{"compound": "gas-phase Nb(CH3O)5 + SiH4 silylation product complex before separation into Nb(CH3O)4(SiH3) and CH3OH", "system": "singlet state", "method": "PW6B95-D3(BJ)//ωB97X-D3(BJ)", "remark": "not checked against measurements", "H − H(separated reactants) at 298 K [kJ/mol]": 66.8}
{"compound": "bare Mo(110) versus dried amorphous SiO2, with strained, exposed Si and 1.4 free OH per nm²", "system": "initial uptake of MoCl5 after the inhibitor (dimethylamino)trimethylsilane (100 Pa; a layer with a one-molecule gap in each cell wherever it stays, which leaves dried SiO2 with none), precursor at 10 Pa", "method": "transition-state theory on rev-vdW-DF2//r2SCAN+rVV10 (no better than guessing on published processes)", "remark": "this method missed its lab check on sticking probabilities; first steps on ideal surfaces, not a film's selectivity; one patch of a glass that a learned potential made; the slab has a lower form; this approach missed its lab check on selectivity; uptake on Mo(110) may be too high; uptake on dried SiO2 may be too high", "log10 of the uptake rate on Mo(110) over that on dried SiO2 (250 °C)": 0.0, "log10 of the uptake rate on Mo(110) over that on dried SiO2 (400 °C)": 0.0}
{"compound": "O at the coincidence interface of Rh(111) with β-Si3N4(0001)", "system": "substituting on the most compressed Rh site, one solute atom per 1.56 nm², matched at 25:3 surface cells, rotated by 30°, Si3N4 strained by 2% and 2%", "method": "r2SCAN meta-GGA", "remark": "not checked against measurements; an idealized interface, with no sites tried inside the Si3N4; the solute relaxes over 1 Å off that site", "segregation energy relative to an interstitial site in bulk Rh (negative = favorable segregation) [eV]": -2.08}
{"compound": "chlorine-modified α-quartz SiO2(0001), obtained from the bare siloxane-terminated surface by replacing 7.0 O/nm² with 2 Cl apiece", "system": "lateral cell area of 1.44 nm²", "method": "r2SCAN+rVV10", "remark": "a rebuilt layer, which a real surface needn't reach", "mean q_Bader(Si) before modification, lifted surface Si bonded to 2 added Cl atoms [e]": 3.35, "mean Bader charge of lifted surface Si bonded to 2 Cl from the added atoms, after modification [e]": 3.22, "mean intact Si–O back-bond length prior to modification for a raised surface Si atom that binds 2 added Cl [angstrom]": 1.609, "Si–O bond length following modification, averaged over the intact back bonds of raised surface Si bonded to 2 added Cl [angstrom]": 1.610}
{"compound": "wurtzite-type AlN with indium substituted on 12.5% and gadolinium on 12.5% of the cation sites", "system": "no applied stress, one SQS realization with cell contents Al36In6Gd6N48, uniformly poled (one domain)", "method": "HSE06 hybrid DFT", "remark": "not checked against measurements", "elastic stiffness C11 [GPa]": 309, "elastic stiffness C12 [GPa]": 130, "elastic stiffness C13 [GPa]": 113, "elastic stiffness C33 [GPa]": 295, "elastic stiffness C44 [GPa]": 89}
{"compound": "bare (0001) face of ruthenium", "system": "MoO2Cl2 adsorbed on a full inhibitor layer of acetic acid (bound by AcOH → C2H3O2* + ½ H2; 7.6 per nm²), less one molecule per cell,, lateral cell area: 1.57 nm²", "method": "transition-state theory on optB88-vdW//r2SCAN+rVV10", "remark": "not checked against measurements; the adsorbed precursor is ionized, so this holds only at about one per cell; with estimated vibrations", "Arrhenius activation energy for molecular desorption (400 °C) [eV]": 0.62, "log10 of the rate constant for non-dissociative desorption in s⁻¹ at 250 °C": 10.4, "log10 of the rate constant for non-dissociative desorption in s⁻¹ at 400 °C": 11.8, "log10 of the rate constant for non-dissociative desorption in s⁻¹ at 550 °C": 12.6}
{"compound": "CuAu-ordered AlGaAs2", "system": "point defect Sb_{Ga}, ordered alloy", "method": "HSE06 hybrid DFT", "(2+/+) thermodynamic transition level above the valence band edge [eV]": 0.84, "(2+/+) thermodynamic transition level below the conduction band edge [eV]": 1.01, "(+/0) thermodynamic transition level above the valence band edge [eV]": 1.21, "donor ionization energy (+/0) [eV]": 0.64}
{"compound": "amorphous In-Ga-Zn oxide (In:Ga:Zn = 5:1:6)", "system": "In atom (neighbours O at 2.11, 2.16, 2.18, 2.23, 2.31 and 2.36 Å; nearest metal Zn at 2.95 Å; 4.38 Å from the defect) at an O vacancy (charge +1; the missing O was bonded to 1 In, 1 Ga and 1 Zn; nearest metals Ga at 1.8 Å, Zn at 2.1 Å, In at 2.4 Å, Zn at 3.3 Å and Zn at 3.8 Å)", "method": "r2SCAN meta-GGA", "remark": "not checked against measurements; a learned potential made the glass; it may ionize in a larger cell; this method's Ga and In couplings were 30 to 70% too small in two measured radicals; the isotropic part lacks core polarization; this form is never the stable one in HSE06", "a_iso(¹¹⁵In) [MHz]": 65.1, "¹¹⁵In A-tensor principal value (smallest by absolute value) [MHz]": 64.2, "intermediate-magnitude principal value of the ¹¹⁵In hyperfine tensor [MHz]": 64.4, "A_max(¹¹⁵In) (hyperfine principal value of largest magnitude) [MHz]": 66.8}
{"compound": "substrate-free alpha-Al2O3 film (R-3c corundum) with (11-20) orientation and 6 layers of cations", "system": "+2% biaxially strained bare slab, indexed to a 4.8 × 4.8 × 13.0 Å cell", "method": "r2SCAN+rVV10", "remark": "not checked against measurements", "cation interlayer distance d_1,2, counted from the surface and averaged over the two sides of the slab [angstrom]": 2.328, "cation interlayer distance d_2,3, counted from the surface and averaged over the two sides of the slab [angstrom]": 2.356, "cation interlayer distance d_3,4, counted from the surface and averaged over the two sides of the slab [angstrom]": 2.348}
{"compound": "a free-standing (101) film of 6 cation layers cut from polar orthorhombic (Pmn21) HfO2", "system": "indexed on a 3.4 × 5.1 × 3.8 Å cell, 1×2 cell, with 1 × (O²⁻ added on the positive face and O²⁻ taken off on the negative face) per 52 Å² cell", "method": "HSE06 on r2SCAN+rVV10 geometries", "remark": "not checked against measurements; includes the effect of the field from its faces' net charge; it may have no barrier to the lower form; rough, as the bare film leaves this phase; only metastable", "ΔE per added surface charge pair vs. the bare slab (ΔE < 0 is favorable) [eV]": 4.151}
{"compound": "CH3O adlayer on the Si-terminated TiSi(210) surface (b < c < a)", "system": "simulation cell of 0.97 nm² in the surface plane", "method": "rev-vdW-DF2", "remark": "not checked against measurements; the surface itself rearranges; at best metastable in rev-vdW-DF2", "adlayer energy of formation normalized per adsorbate, 12.3 adsorbates per nm², reference gases CH4, H2O and H2 [eV]": 0.63}
{"compound": "gaseous SF4", "system": "name: sulfur tetrafluoride", "method": "r2SCAN-D4//ωB97X-D3(BJ)", "remark": "this method's mean absolute error is over its lab check's limit", "adiabatic electron affinity (AEA) [eV]": 1.83}
{"compound": "unimolecular decomposition of PdOBr(g) to PdO(g) and Br(g)", "method": "ωB97M-V//ωB97X-D3(BJ)", "remark": "not checked against measurements; unsure, as CCSD(T) disagrees", "bond cleavage energy at 0 K [eV]": 2.26}
{"compound": "1L-GeS in the SnS-type phase", "system": "strained by +4% along zigzag and clamped along armchair, atoms relaxed from a polar structure", "method": "HSE06 on r2SCAN+rVV10 geometries", "remark": "not checked against measurements", "calculated band-gap energy [eV]": 2.56}
{"compound": "H-covered Si(001)-2×1", "system": "reaction GeH2(g) + H* → GeH3* (insertion in a surface bond) at a surface Ge atom next to Si, 2.36 nm² cell", "method": "ωB97M-V//r2SCAN+rVV10", "remark": "not checked against measurements", "adsorption energy prior to reaction, negative for binding [eV]": -0.88, "E(product) − E(separated reactants) [eV]": -2.14}
{"compound": "HCOOH* → HCOO* + H* on Mo(110) already carrying 6.2 × 10¹⁴ O adatoms/cm²", "system": "simulation cell of 1.12 nm² in the surface plane", "method": "rev-vdW-DF2", "remark": "this method missed its lab check on clean surfaces' barriers; the layer rearranges into a higher form than its reference, and a lower one may exist; the barrier may be too high, as the path starts above the reactants' lowest state", "ETS − EIS, with the adsorbed reactant as initial state [eV]": 0.54}
{"compound": "gaseous Zn(MeCp)", "system": "name: (methylcyclopentadienyl)zinc", "method": "ωB97M-V//ωB97X-D3(BJ)", "cation relaxation energy (E_relaxed − E_neutral geometry) [eV]": -0.37, "anion relaxation energy, E(rearranged minimum) − E(neutral geometry) [eV]": -0.55}
{"compound": "the gas-phase dissociative ionization e⁻ + GeMe3(acac) → GeMe2(acac)⁺ + CH3 + 2 e⁻", "system": "acac: acetylacetonato", "method": "ωB97M-V//ωB97X-D3(BJ)", "remark": "not checked against measurements", "0 K thermochemical threshold energy [eV]": 7.59}
{"compound": "gaseous WOS2⁻", "system": "doublet, anion of: oxodisulfidotungsten", "method": "ωB97X-D3(BJ)", "zero-point vibrational energy [eV]": 0.153}
{"compound": "fluorinated (110) surface of rutile SnO2 bearing 9.3 F atoms per nm²", "system": "reaction SnCl4* → Sn vacancy + SnCl4(g) at a top Sn atom (originally bonded to 5 O and 1 F), lateral cell area of 1.29 nm²", "method": "HSE06-D3(BJ)//r2SCAN+rVV10", "remark": "not checked against measurements; a state may be metastable; sensitive to the slab's thickness; the last uptake includes an O atom's return to its site", "etch product desorption energy [eV]": 1.64}
{"compound": "single-layer MoS2 with 5.7 adsorbed H atoms per nm²", "system": "lateral cell area of 1.40 nm²", "method": "r2SCAN+rVV10", "remark": "this coverage is unstable against its neighbours, or a lower structure was missed", "number of severed backbonds in the slab cell": 0.0}
{"compound": "amorphous 2:3:1 indium-gallium-zinc oxide", "system": "O atom (bonded to 3 Ga; 3.46 Å from the defect) at an O vacancy holding one H (charge +1; as H on metal; the missing O was bonded to 2 In and 1 Ga; nearest metals Ga at 1.7 Å, In at 2.1 Å, In at 3.3 Å, In at 3.5 Å and Ga at 3.6 Å)", "method": "r2SCAN meta-GGA", "remark": "such values missed their lab check; a learned potential made the glass", "¹⁷O quadrupole coupling C_Q (eQV_zz/h) [MHz]": 5.57, "asymmetry ηQ of the quadrupole coupling tensor": 0.17}
{"compound": "InGaZnO4 (amorphous, low density, 5.24 g/cm³)", "system": "O atom (bonded to 2 In, 1 Ga and 1 Zn; to 1 In, 1 Ga and 1 Zn without the defect; 3.97 Å from the defect) at an O vacancy (charge 0; the missing O was bonded to 2 In and 2 Zn; nearest metals In at 2.1 Å, In at 2.1 Å, Zn at 2.5 Å, Zn at 2.6 Å and Ga at 3.7 Å)", "method": "r2SCAN meta-GGA", "remark": "such values missed their lab check; a learned potential made the glass; includes a lasting rearrangement of the glass", "¹⁷O quadrupole coupling C_Q (eQV_zz/h) [MHz]": 2.15, "asymmetry ηQ of the quadrupole coupling tensor": 0.74}
{"compound": "oxygen vacancy (V_O) in amorphous indium gallium zinc oxide with In:Ga:Zn = 3:1:1", "system": "independent structural model 7 with 168 atoms", "method": "HSE06 hybrid DFT", "remark": "a learned potential made the glass; not checked against measurements; the highest saddle's energy is only estimated; corrected for the glass's own relaxation", "migration energy for long-range transport measured from the global-minimum site, charge state +2 [eV]": 0.84}